First-principles data

Q: What does r²SCAN give for the (013) facet of NbV<sub>3</sub>C<sub>2</sub> (niobium vanadium carbide) (space group Imma)?
A: The specific surface energy is 2.93 J m⁻².

Task: estimate the r²SCAN result for the (110) surface of Zr6ON2 (space group Pnnm).
Answer: specific surface energy 2.01 J m⁻²

Q: What does r²SCAN give for the (110) facet of ordered ZnTe<sub>0.75</sub>Se<sub>0.25</sub> (space group P-43m)?
A: The specific surface energy is 0.32 J m⁻².

Q: What does r²SCAN+rVV10 give for the (001) surface of Na2MgBr2Cl2 (space group Pbam)?
A: The specific surface energy is 0.31 J m⁻².

Task: estimate the r²SCAN+rVV10 result for the (100) surface of Sc2SiSe (space group I41/amd).
Answer: specific surface energy 0.89 J m⁻²

Q: What does r²SCAN give for the (113) facet of LuAgSb<sub>2</sub> (lutetium silver antimonide) (space group P4/nmm)?
A: The specific surface energy is 0.74 J m⁻².

Q: What does r²SCAN give for the (110) surface of A15 Mo3Ge (space group Pm-3n)?
A: The specific surface energy is 2.48 J m⁻².

Task: estimate the r²SCAN+rVV10 result for the (101) facet of Nd<sub>3</sub>NS<sub>3</sub> (space group Pnma).
Answer: specific surface energy 0.80 J m⁻²